Task: estimate the HSE06 on r2SCAN geometries result for an O atom (bonded to 1 In and 2 Ga; 3.30 Å from the defect) at an O vacancy holding one H (charge +1; as H on metal; the missing O was bonded to 1 In and 2 Ga; nearest metals Ga at 1.7 Å, In at 2.7 Å, Ga at 2.9 Å, Ga at 3.0 Å and Zn at 3.1 Å) in amorphous multicomponent oxide with In, Ga and Zn cations in a mole ratio of 1:2:1 (remark: such values missed their lab check; a learned potential made the glass).
Answer: C_Q (e²qQ/h) of ¹⁷O 4.63 MHz

Task: estimate the r2SCAN+rVV10 result for the reaction O-H* + O-Zr(NMe2)3* → (O)2Zr(NMe2)2* + HNMe2 (later ligand exchange; following O-H* + Zr(NMe2)4 → O-Zr(NMe2)3* + HNMe2; the grafted Zr is bonded to one O and two OH of the surface) on hydroxylated (0001) slab of hexagonal La₂O₃ bearing 10.0 OH per square nanometer of surface (periodic surface cell, 1.20 nm²).
Answer: zero-point energy correction to the activation energy -0.10 eV and zero-point vibrational contribution to the energy of reaction to the separated products 0.03 eV

Q: What does PBEsol give for the band of the O-H stretch of OH bonded to Si (2 modes per cell) at the reacting site before the step O-H* + SiMe3(OMe) → O-SiMe2(OMe)* + CH4 on amorphous SiO₂ surface carrying 4.1 × 10¹⁴ OH/cm² (supercell cross-section 1.5 nm²) (remark: not checked against measurements; one small patch, and a learned potential made the glass; rough, from few k-points)?
A: The IR intensity per cell summed over both in-plane directions is 110 km/mol.

Task: estimate the PBEsol ΔSCF on r2SCAN+rVV10 geometries result for an O atom (bonded to C and Al, and to Ta of the surface) of intact adsorbed AlMe2(OiPr) on clean c-TaN(100) with a distorted structure (adsorbate coverage of 0.65 per nm²) (remark: not checked against measurements; the thin slab distorts; the surface is metastable, as it has a lower form; the slab is probably too thin, so it may be 0.4 eV off).
Answer: core-level O 1s binding-energy shift (relative to O bonded to C and Al in gaseous AlMe2(OiPr), after adding the adsorbate-free surface's work function) -0.69 eV

Q: What does G0W0 from r2SCAN + r2SCAN relaxation energies give for a substitutional zinc impurity at the zirconium site (ZnZr) in ordered Hf₀.₅Zr₀.₅O₂ (space group P2₁) (ordered alloy) (remark: the host's gap may be too narrow; the carriers probably lie mostly on the host's atoms; not converged with the cell's size; not checked against measurements)?
A: The ε(0/2−) − E_v is 1.24 eV.

Q: What does RPBE give for the IrO₂(110)-supported Mo_6 cluster (bare support) (most stable structure located, not reacted with the substrate) (remark: the same calculation in r2SCAN+rVV10 missed its lab check; a larger cell may hold a lower, longer shape; rests on an intact structure that is metastable against reacting with the surface; the thin slab distorts)?
A: The formation energy per atom with respect to bulk metal is 0.88 eV, the binding energy per atom relative to free atoms (positive = bound) is 4.77 eV, the fragmentation energy into adsorbed clusters of 4 and 2 atoms is -0.36 eV and the fragmentation energy into adsorbed clusters of 3 and 3 atoms is 0.13 eV.

Task: estimate the DD-PBE0 on HSE06 geometries result for Y on Al's site next to Y on Al's site in alpha-Al2O3 (space group R-3c) (charge -1, spin 1/2, about C1 symmetry, nucleus: O with 4 Al at 1.91 to 2.06 Å, 3.05 Å from the atom with the most spin).
Answer: isotropic hyperfine interaction with the oxygen-17 nucleus -21.3 MHz, anisotropic part b of the ¹⁷O hyperfine interaction (A∥ = a_iso + 2b) -0.84 MHz, e²qQ/h for ¹⁷O 1.51 MHz and local spin population from Voronoi analysis 0.020 electrons

Task: estimate the r2SCAN result for Pca2₁ HfO₂ with Mg on 3.12% and Nb on 6.25% of the cation sites (at zero stress, single quasirandom Hf₂₉Nb₂MgO₆₄ supercell without domain walls, tensor axes: 1 long axis, 3 along P (P = 0 in fluorite)) (remark: not checked against measurements).
Answer: e33 -1.32 C m⁻², e31 -2.13 C m⁻², e32 -1.55 C m⁻², e15 -0.34 C m⁻² and e24 0.65 C m⁻²

Q: What does r2SCAN give for the complex formed by a substitutional silicon impurity at the gallium site and a substitutional zinc impurity at the gallium site (SiGa–ZnGa) in wurtzite gallium nitride (charge 0, C1 symmetry, local vibrational mode: the 8th highest of 8, in a phonon gap)?
A: The mode kinetic energy fraction on the defect Si is 0.37, the squared amplitude of the normalised mass-weighted eigenvector on one N atom at a distance of 1.74 Å from the defect Si is 0.16, the fraction of the mode's kinetic energy on an N atom 1.79 Å from the defect's Si (larger fraction of 2 such atoms) is 0.10, the fractional contribution to the mode kinetic energy from a Ga atom in the neighbourhood of the defect is 0.08, the squared amplitude of the normalised mass-weighted eigenvector on one N atom at a distance of 1.78 Å from the defect Si is 0.04 and the KE(N)/KE(mode) for N at 1.79 Å from defect Si (lower ratio of 2 such atoms) is 0.03.

Task: estimate the r2SCAN+rVV10 result for a surface O atom (bonded to 3 Hf, and to W of the adsorbate; 1.4 Å below the adsorbate-free surface's top heavy atom) beside the adsorbed product of the step O-W(NtBu)2(NMe2)* + H2O → O-W(NtBu)2(OH)* + HNMe2 (earlier: W(NtBu)2(NMe2)2 binds at O-H and loses NMe2 as HNMe2) on hydroxylated monoclinic HfO2(-111), with 2.3 terminal OH and 2.3 bridging OH per nm² (coverage 0.76 per nm²) (remark: the product may have lower forms).
Answer: distance from O to its nearest bonded Hf neighbour 2.21 angstrom, length of the longest oxygen–hafnium bond 2.24 angstrom and O(surface)-W(adsorbate) bond distance 2.12 angstrom

Task: estimate the optB88-vdW//rev-vdW-DF2 result for the decomposition of NiCl₂* to NiCl* + Cl* over Ni/Si-terminated NiSi(111) in the presence of preadsorbed atomic iodine (5.2 atoms/nm²) (cell cross-section 1.16 nm^2) (remark: the same calculation in rev-vdW-DF2 missed its lab check on clean surfaces' barriers; the layer rearranges into a higher form than its reference, and a lower one may exist; the barrier may be too high, as the path starts above the reactants' lowest state; the saddle has no imaginary mode on a rigid slab; the saddle is mainly another motion than the bond's breaking).
Answer: E_a,rev (from separately adsorbed products) 1.05 eV

Q: What does RPBE//rev-vdW-DF2 give for Al(CH3)2Cl adsorbed on Al/Sc-terminated Al3Sc(111) precovered with 2.5 acac per nm² (2.03 nm² cell, acac: acetylacetonate) (remark: the same calculation in rev-vdW-DF2 missed its lab check on clean surfaces; an adsorbed state may be short-lived; the clean surface's cell may differ in width; it binds differently on the clean surface)?
A: The weakening of adsorption relative to the clean surface (positive if weaker) is -0.22 eV.

Q: What does PBE0-D3(BJ)/SMD//B3LYP-D4 give for the aqueous cleavage of the Hf-N bond of Hf(OH)3-NHHf(OH)3 (a cluster model of the oxidised surface of a nitride of Hf) by acid hydrolysis with H3O⁺ (3 further explicit waters, etchant at 1 mol/L, hydrolysis) (remark: this method missed its lab check; includes the metal's uptake of water; the metal may hold too few waters; forms with a further bridge, which can be much lower, were left out)?
A: The free energy of the pre-reaction complex with respect to the isolated reactants at 25 °C is -164.5 kJ/mol.

Q: What does rev-vdW-DF2 give for the reaction MoCp2Cl2* → Mo(cyclo[CCHCHCHCH])CpCl2* + H* on Mo(110) precovered with 9.1 NH per nm² (cell cross-section 1.75 nm^2) (remark: this method missed its lab check on clean surfaces' barriers; the layer rearranges into a higher form than its reference, and a lower one may exist; an adsorbed state may be short-lived; the layer has a lower arrangement that the search missed; the barrier may be too low, as DFT didn't follow the whole path)?
A: The activation barrier relative to the adsorbed reactant is 0.28 eV.

Q: What does PBEsol ΔSCF on r2SCAN+rVV10 geometries give for an N atom (in C4H13N2OSn; bonded to 2 C and Sn) of the adsorbed product of the step O-Sn(NMe2)3* + H2O → O-Sn(NMe2)2(OH)* + HNMe2 (earlier: Sn(NMe2)4 binds at O-H and loses NMe2 as HNMe2) on non-crystalline InGaZnO₄ carrying 6.9 OH per nm² of surface (adsorbate coverage of 0.86 per nm²) (remark: not checked against measurements; one small patch, and a learned potential made the glass; the surface is metastable, as it has a lower form; the product may have lower forms)?
A: The N 1s core-level shift (CLS) referenced to N with 2 C and one Sn as bonded neighbors in the isolated Sn(NMe2)4 molecule is -1.27 eV.

Q: What does HSE06 on r2SCAN geometries give for beryllium interstitial at the 30° Shockley partial in silicon (space group Fd3̄m) (Burgers vector 1/6⟨112⟩, line along ⟨110⟩, glide plane (111), core structure: glide set, with its core atoms paired along the line, one defect per 15.4 Å of line) (remark: not checked against measurements)?
A: The equilibrium charge state q at the dislocation core for E_F = E_VBM + E_g/2 is 0.00 e, the ground-state charge of the defect in bulk material away from the dislocation, E_F at the middle of the band gap is 1 e, the core-site defect level (+2/0) above bulk E_v is 0.25 eV, the charge transition level ε(+2/+1) in the bulk, relative to the VBM is 0.42 eV and the charge transition level ε(+1/0) in the bulk, relative to the VBM is 0.89 eV.

Task: estimate the r2SCAN+rVV10 result for the reaction W-O + H2 → W-H + H-O of one molecule with one W-O bond in a-WO₃ (reacted configuration for one typical 2.02 Å bond, starting first shell of attacked W: 5 O, of departing O: 2 W, starting angle at O 170°) (remark: a learned potential made the glass; other bonds change too; its cells are open ones, with large voids; reducing the cations instead may be far more favourable; the attacked bond doesn't fully break).
Answer: distance between the attacked W and the leaving O 2.24 angstrom, W–H attack distance (target atom to the attacking atom of the molecule) 1.73 angstrom, distance between the molecule's attacking and transferred hydrogen atoms 2.80 angstrom and distance between the leaving O and the transferred H 0.97 angstrom

Q: What does r2SCAN with HSE06 band edges give for a substitutional platinum impurity at the indium site (PtIn) in ordered In₀.₅Al₀.₅P (space group P4̄m2) (optimal growth conditions for doping, Pt at -1.34 eV and In at -0.24 eV on a chemical-potential scale where the pure elements are 0) (remark: the defect may not keep this charge in a larger cell; not checked against measurements)?
A: The formation energy in the +3 charge state with the Fermi level at the valence band maximum is 2.76 eV.

Q: What does r2SCAN-D4/SMD//B3LYP-D4 give for the wet-etch step in which H₃PO₄ in water breaks the Hf-O bond of the HfO₂ cluster model Hf(OH)₃-OHf(OH)₃ (1 M etchant, 4 more waters treated explicitly, bond from the metal to the incoming group forms first) (remark: this method missed its lab check; in ωB97M-V/SMD it lies below a neighboring minimum, so is no barrier from that side; includes the metal's uptake of water; the metal may hold too few waters; forms with a further bridge, which can be much lower, were left out)?
A: The free energy of the hydrogen-transfer transition state TS2 with respect to the isolated reactants at 25 °C is -130.7 kJ/mol.

Task: estimate the RPBE + harmonic transition-state theory on rescaled rev-vdW-DF2 geometries and vibrations result for O diffusion into the Si/Ti-terminated TiSi(210) surface (axes b < c < a, the most weakly bound atom of an adsorbed layer of 10.3 O atoms/nm² (10 per cell), with the others left on the surface, from its most stable site on the surface to that up to 2.15 Å deep) (remark: not checked against measurements).
Answer: decimal logarithm of the rate constant k in reciprocal seconds at 200 °C 6.0, decimal logarithm of the rate constant k in reciprocal seconds at 300 °C 7.3 and decimal logarithm of the rate constant k in reciprocal seconds at 400 °C 8.1

Task: estimate the LAK on r2SCAN geometries result for an O atom (bonded to 2 In and 1 Ga; 3.06 Å from the defect) at an O vacancy holding one H (charge +1; as H on metal; the missing O was bonded to 4 In; nearest metals In at 2.2 Å, In at 2.2 Å, In at 2.5 Å, In at 2.6 Å and Ga at 3.6 Å) in indium gallium oxide (amorphous, 2 In per 1 Ga) (remark: such values missed their lab check; a learned potential made the glass; the sign means little, as η is near 1).
Answer: C_Q (e²qQ/h) of ¹⁷O -3.70 MHz

Q: What does r2SCAN+rVV10 give for a gain peak (mostly the rock of CH3 bonded to N; the 3rd highest in wavenumber of 3 such) in the infrared difference spectrum (after less before, reacting groups only, field normal to the surface, 20 cm-1 line width) of the step S-H* + Hf(NMe2)4 → S-Hf(NMe2)3* + HNMe2 on Ge(100)-2×1 saturated with one SH and one H per dimer (SH groups aligned on one side of the row) (supercell cross-section 1.3 nm²) (remark: not checked against measurements; the product may have lower forms)?
A: The IR intensity gain per cell, expressed as a single line of equal peak height is 3.3 km/mol.

Task: estimate the binary-encounter-Bethe (BEB) theory on G0W0 levels//ωB97X-D3(BJ) result for gaseous AlCl2(NH2) (name: amidodichloroaluminium) (remark: not checked against measurements).
Answer: electron-impact TICS at 12 eV 0.136 Å², electron-impact TICS at 15 eV 1.61 Å², electron-impact TICS at 20 eV 4.58 Å², electron-impact TICS at 30 eV 8.51 Å², electron-impact TICS at 50 eV 11.5 Å² and electron-impact TICS at 70 eV 12.0 Å²

Q: What does DD-PBE0 on HSE06 geometries give for the complex formed by a substitutional silicon impurity at the gallium site and a gallium monovacancy (SiGa–VGa) in cubic gallium phosphide (charge 0, spin 1, about Cs symmetry, nucleus: Ga with 4 P at 2.35 to 2.38 Å, 2.35 Å from the atom with the most spin, mean of 2 alike) (remark: the isotropic part lacks core polarization)?
A: The ⁶⁹Ga isotropic hyperfine coupling is -19.8 MHz and the b(⁶⁹Ga) (axial hf term, A∥ = a + 2b) is 1.79 MHz.

Q: What does DD-PBE0 on HSE06 geometries give for the complex formed by a substitutional beryllium impurity at the aluminum site and a substitutional calcium impurity at the aluminum site (BeAl–CaAl) in wurtzite aluminum nitride (charge -1, spin 1/2, about C1 symmetry, nucleus: Ca with 5 N at 2.18 to 2.92 Å, part of the defect, 2.21 Å from the atom with the most spin)?
A: The quadrupole coupling constant e²qQ/h of ⁴³Ca is -2.40 MHz and the local spin population from Voronoi analysis is 0.051 electrons.

Task: estimate the HISS result for the oxygen-vacancy–hydrogen complex near the interface of SiO₂-capped polar GaN (1.4 Å from the N-face GaN (0001̄) interface (interface 2) into the amorphous SiO₂) (remark: one site in one model; a metastable level in HSE06; the passivant doesn't stay bonded at the defect; a nearby site is lower; a lower state of another sort isn't counted; includes a wider rearrangement of the stack; the same calculation in HSE06 missed its lab check).
Answer: (+3/+2) charge transition level above the VBM of GaN 2.81 eV

Q: What does HSE06 ΔSCF on r2SCAN+rVV10 geometries give for a surface Zr atom (bonded to 6 O, and to O of the adsorbate; 1.1 Å below the adsorbate-free surface's top heavy atom) beside the adsorbed product of the step O-HfCl3* + H2O → O-HfCl2(OH)* + HCl (earlier: HfCl4 binds at O-H and loses Cl as HCl) on hydroxylated monoclinic ZrO2(001), with 7.5 bridging OH per nm² (coverage 0.93 per nm²) (remark: its lab check passed, but had no case like this; the product may have lower forms; less sure for a transition metal in a compound)?
A: The Zr 3d5/2 chemical shift referenced to the substrate's own Zr 3d5/2 line is 0.27 eV.

Task: estimate the HSE06 result for the nitrogen-vacancy–oxygen complex near the interface of Si₃N₄-capped polar GaN (1.5 Å from the Ga-face GaN (0001) interface (interface 1) into the amorphous Si₃N₄) (remark: one site in one model; shallow levels aren't counted; the defect moves or rebonds away from this site).
Answer: equilibrium trap charge state with the Fermi level at E_v of GaN 1 e and q (E_F at GaN CBM) -1 e

Task: estimate the r2SCAN result for an ordered alloy with Pt on 1 of 16 Cu sites in Cu (space group Fm-3m) (neutral Cu15Pt cell of symmetry Im-3m, in tension along [110], other stresses relaxed).
Answer: transverse strain along [001] at 1% tensile strain -0.8 %, transverse strain along [001] at 2.5% tensile strain -2.1 %, transverse strain along [001] at 5% tensile strain -4.4 %, transverse strain along [001] at 6.2% tensile strain -5.6 %, transverse strain along [001] at 7.5% tensile strain -6.9 % and transverse strain along [001] at 8.8% tensile strain -8.3 %

Task: estimate the optB88-vdW on rev-vdW-DF2 geometries result for an ordered monolayer of the amine C18H39N (R-NH2 → RNH2*, R = octadecyl) on pristine Al(111) (areal density 4.84 nm⁻², 1-molecule supercell) (remark: not checked against measurements; noisy by about 0.05 eV).
Answer: φ (uncoated substrate) 4.26 eV

Task: estimate the r2SCAN+rVV10 result for a surface O atom (bonded to H and 3 Zn; level with the adsorbate-free surface's top heavy atom) beside reacted hexafluoroacetylacetone (enol) (split into C5HF6O2 (on Zn) and H (on O)) on clean wurtzite ZnO(101̄0) (adsorbate coverage of 0.75 per nm²) (remark: other products may be lower).
Answer: O–H bond length 0.97 angstrom, distance from O to its nearest bonded Zn neighbour 2.04 angstrom and length of the longest oxygen–zinc bond 2.06 angstrom

Task: estimate the PBEsol result for sulfur replacing rhodium at the pure edge (1/2)⟨110⟩ dislocation in rhodium metal (space group Fm3̄m) (dislocation with b = 1/2⟨110⟩ lying along ⟨112⟩ in the (111) slip plane, defect–image distance 9.3 Å along the line).
Answer: bulk value of the shortest S bond length 2.35 angstrom and Lowdin charge of S, bulk -0.01 e